Calculated properties

HSE06 (partly with r²SCAN force constants) + T-matrix and Boltzmann transport gives Mn(Ga) in alpha-gallium oxide (charge state +1, 3 unpaired electrons, free-carrier scattering neglected, defect concentration 1 × 10²⁰ cm⁻³, directionally averaged) (remark: the same calculation in r2SCAN missed its lab check on dopants that give free carriers; the defect's scattering is probably a little low; leaves out scattering by the defect's spin or reorientation) a lattice thermal conductivity suppression (1 − κL/κL,0) at 300 K of 3.6 % and a defect-induced thermal resistivity at 300 K of 2.6 m K/kW.

r²SCAN + T-matrix and Boltzmann transport predicts that Co(i) in Si (silicon) (defect charge +1, spin moment 2 μB, concentration 1·10²⁰ cm⁻³, neglecting scattering by free electrons and holes) (remark: this method missed its lab check on dopants that give free carriers; leaves out scattering by the defect's spin or reorientation) has a lattice thermal conductivity suppression (1 − κL/κL,0) at 300 K of 45 % and a defect-induced thermal resistivity at 300 K of 5.0 m K/kW.